DFT results

Formula & Space group & Case & Theory & Density of electronic states g(E) within roughly 0.4 eV on either side of the Fermi level [states/eV per atom] \\
\hline
Rb2CaAgF6 & P4/mmm & - & DFT-PBEsol & 0.220 \\
TlLi3 & Fm-3m & Ge atom occupying a Tl lattice site (GeTl), sublattice concentration 1/8 & HISS & 0.326 \\